| Compound | Theory | Remark | Thermochemical threshold energy at 0 K [eV] |
|---|---|---|---|
| loss of H⁻ from SiH3I on gas-phase electron attachment to leave neutral SiH2I | ωB97M-V//ωB97X-D3(BJ) | not checked against measurements | 3.06 |